First-principles data

r2SCAN run on rhombohedral Y15ThO24 (R-3, No. 148) finished: heat of formation = -3.84 eV atom⁻¹
r2SCAN run on monoclinic CsSrDySe3 (P2_1/c, No. 14) finished: heat of formation = -2.10 eV atom⁻¹
r2SCAN run on cubic Laves phase YCo2 (Fd-3m, No. 227), no spin finished: heat of formation = 0.08 eV atom⁻¹
PBEsol run on tetragonal Ti2Si (I4/mcm, No. 140) finished: heat of formation = -0.73 eV atom⁻¹
r²SCAN+U run on rhombohedral barium hexafluoronickelate(IV) (BaNiF6) (R-3m, No. 166) finished: heat of formation = -2.69 eV atom⁻¹
r²SCAN+rVV10 run on tetragonal In7AsP6 (I-4m2, No. 119) finished: heat of formation = -0.35 eV atom⁻¹
r2SCAN run on Zr3Si3TeSe2 (Cmm2) finished: heat of formation = -1.09 eV atom⁻¹
r²SCAN+U run on Mo2O3 (Pbcn) finished: heat of formation = -1.91 eV atom⁻¹